Calculated properties

At the hybrid DFT (HSE06) level, Sn4Se7S (#160) shows a conduction-band effective mass of 0.34 m₀. At the AM05 level, ScZn2LiO4 (#121) shows a conduction-band effective mass of 0.41 m₀. According to r2SCAN+D3(BJ)-ATM, GaAsO3 (R3m) has a conduction-band effective mass of 0.38 m₀. According to DFT (r2SCAN), TiAg2Na2Se4 (#21) has a conduction-band effective mass of 1.25 m₀.